tetragonal NbMoGe4 in P4/mmm, No. 123 / WC / density of states within about 0.2 eV of the Fermi level: 0.323 states/eV per atom
hcp Hf, -2% biaxial strain in the (0001) plane / DFT (PBE) / density of states within about 0.2 eV of the Fermi level: 0.809 states/eV per atom / mean Fermi velocity: 3.805 10⁵ m/s / energy relative to the unstrained cell: 12.42 meV/atom / mean in-plane stress, positive in tension: -4.456 GPa
hexagonal TiMoN2 in P63/mmc, No. 194 / BLYP / density of states within about 0.2 eV of the Fermi level: 0.667 states/eV per atom
Ni3Pb in Pm-3m / WC (remark: doubtful: the average over energy may be far from the value at the Fermi level itself, and can even change the other way) / density of states within about 0.2 eV of the Fermi level: 0.709 states/eV per atom / mean Fermi velocity: 1.357 10⁵ m/s
rock-salt HfC in Fm-3m / DFT-LDA / density of states within about 0.2 eV of the Fermi level: 0.146 states/eV per atom / Drude plasma energy (mean over directions): 3.502 eV / resistivity times mean free path, ρλ (mean over directions): 27.36 10⁻¹⁶ Ω m²
AlB2-type YB2, -1.5% biaxial strain in the (10-10) plane / r2SCAN meta-GGA / density of states within about 0.2 eV of the Fermi level: 0.278 states/eV per atom / mean Fermi velocity: 6.524 10⁵ m/s / energy relative to the unstrained cell: 7.337 meV/atom / mean in-plane stress, positive in tension: -6.632 GPa
fcc Cu, +1.6% biaxial strain in the (001) plane / RPBE / density of states within about 0.2 eV of the Fermi level: 0.301 states/eV per atom / mean Fermi velocity: 11.16 10⁵ m/s / Drude plasma energy (mean over directions): 8.930 eV / Drude plasma energy (in the basal plane): 8.945 eV / Drude plasma energy (along c): 8.899 eV / resistivity times mean free path, ρλ (mean over directions): 6.980 10⁻¹⁶ Ω m²; vs experiment: unstrained Cu (Fm-3m): plasma energy 8.9 eV, plasma energy 9.3 eV (bulk, Drude parameter), plasma energy 9.3 eV (optical constants)
cubic Mo3Ni in Pm-3m, No. 221 / DFT (PBE) / density of states within about 0.2 eV of the Fermi level: 0.850 states/eV per atom / mean Fermi velocity: 5.210 10⁵ m/s / shear modulus (Hill average): 78.46 GPa / Young's modulus (Hill average): 212.4 GPa / elastic constant C11: 288.6 GPa / elastic constant C12: 218.9 GPa